Calculated properties

We ran DD-r²SCAN on a pair made of a Si vacancy and Ti substituting for Si (V_Si–Ti_Si) in 4H-carborundum (hk configuration on Si sites, total magnetic moment 2 μ_B for q = -2 and 1 μ_B for q = -3) (remark: from an extrapolated curve; such barriers missed their lab check, and real ones can be far lower) and found that its Eb,n (classical, CC diagram, q = -2 before capture) is 0.07 eV.
We ran HISS on a pair made of H at an interstitial site and Ge substituting for Si (Hᵢ–Ge_Si) in beta-trisilicon tetranitride (total spin moment of 1 μB in the -2 charge state and 0 μB in the -3 charge state, with a metastable structure in the -3 charge state) (remark: it has rearranged away from the named sites; one charge is never the lowest (negative U); the pair isn't bound at some charges; such barriers missed their lab check, and real ones can be far lower) and found that its Eb,n (classical, CC diagram, q = -2 before capture) is 0.21 eV and its electron capture barrier from Marcus theory (initial charge state -2) is 0.19 eV.
When Na substituting for In (Na_In) in cubic diindium trioxide (6-fold O-coordinated In site, mean distance 2.19 Å, total magnetic moment 1 μB for q = +1 and 0 μB for q = 0) is calculated with DFT (r2SCAN) (remark: the same atoms are lower as another defect; the host also self-traps holes; from an extrapolated curve; such barriers missed their lab check, and real ones can be far lower), the classical hole-capture energy barrier from the crossing of the configuration-coordinate curves, initial charge 0 is 0.08 eV and the non-radiative hole-capture barrier by Marcus theory, starting from charge state 0 is 0.11 eV.